Calculated properties

[OFR2] PtCu2Al3 (P4/mmm, no. 123): average DOS within approximately ±0.2 eV of the Fermi level = 0.243 states/eV per atom
[r²SCAN] MnFe2Pt2Ni5 (P4/mmm, no. 123): average DOS within approximately ±0.2 eV of the Fermi level = 0.921 states/eV per atom, spin polarisation of the electronic states near the Fermi level = -56.76 %, maximum local spin moment = 3.637 Bohr magnetons
[GGA-PBEsol] LaIrSbO6 (P312, no. 149), under biaxial strain of -4.5% in the (0001) plane, other dimensions fixed: average DOS within approximately ±0.2 eV of the Fermi level = 0.559 states/eV per atom, spin polarisation of the electronic states near the Fermi level = -78.26 %, maximum local spin moment = 0.611 Bohr magnetons, E(ε) − E(0) = 75.74 meV atom⁻¹, mean biaxial stress (tension positive) = -20.80 GPa
[GGA-PBEsol] Hf6PtAl2 (P-62m, no. 189): average DOS within approximately ±0.2 eV of the Fermi level = 0.868 states/eV per atom